DFT results

With hybrid DFT (HSE06), we obtain for a substitutional Sb impurity at the Ga site in indium gallium zinc oxide (space group P2/m) (Ga and Zn ordered in rows, charge +1, spin 1/2, about Cs symmetry, nucleus: O with 1 Ga at 1.91 Å, 2 Zn at 2.06 Å and 1 Sb at 2.15 Å, 2.15 Å from the atom with the most spin) (remark: this charge is never the stable one) an isotropic ¹⁷O hyperfine constant A_iso of -72.6 MHz, an anisotropic ¹⁷O hyperfine coupling constant b (A∥ = a + 2b) of -10.4 MHz, a ¹⁷O quadrupolar coupling constant CQ of -2.34 MHz, an EFG asymmetry parameter η of 0.19, a spin density integrated over the atom's Voronoi cell of 0.069 electrons and a site-projected net spin of s character (PAW sphere) of 0.008 electrons. With harmonic transition-state theory on rev-vdW-DF2, we obtain for the reaction CH3C* → CH2C* + H* on Si-terminated MnP-type RhSi(011) (axes b < a < c) (remark: this method missed its lab check on barriers) a log₁₀ of the forward rate constant kf (s⁻¹) at 200 °C of 7.6, a log₁₀ of the forward rate constant kf (s⁻¹) at 300 °C of 8.5, a log₁₀ of the forward rate constant kf (s⁻¹) at 400 °C of 9.1 and a log10 kb (s⁻¹ per site, unit coverages) at 300 °C of 7.9. With hybrid DFT (HSE06), we obtain for a substitutional N impurity at the O site complexed with a substitutional N impurity at the O site in cassiterite (tin(IV) oxide) (charge-state-specific ground-state geometry) (remark: the supercell may bias an open shell's anisotropy; not checked against measurements) a minimum eigenvalue of the elastic dipole tensor P(q = -1), electron chemical potential at the VBM (positive for a defect that expands the host) of 6.8 eV, an intermediate principal value of the force dipole tensor (elastic dipole, positive for dilation of the crystal) in the -1 charge state, EF at the valence band top of 8.4 eV and a maximum principal elastic dipole, charge -1, EF − E_VBM = 0 (positive for expansion) of 9.1 eV. Calculations on the reaction [C2H5O]* + MoOCl4 → Cl* + [C2H5O]MoOCl3 at a full inhibitor layer of ethanol (bound by EtOH + OH* → C2H5O* + H2O; 3.4 per nm²) on amorphous SiO2 surface bearing 4.1 OH groups per nm² (1.45 nm² periodic slab model) with optB88-vdW//r²SCAN+rVV10 (remark: not checked against measurements; one patch of a glass that a learned potential made; the slab has a lower form) yield a ΔE, separated reactants → adsorbed products of -0.61 eV and a reaction energy between isolated reactants and isolated products of 0.11 eV.